Calculations on the Cu_Si defect in 4H-SiC (4H stacking, Q = -1 e, electron spin 1, hexagonal (h) Si position, defect symmetry ≈ C_3v) with hybrid DFT (HSE06) (remark: not fully relaxed) yield a total carbon spin population of 1.29 electrons, a total copper spin population of 0.59 electrons and a total silicon spin population of 0.12 electrons.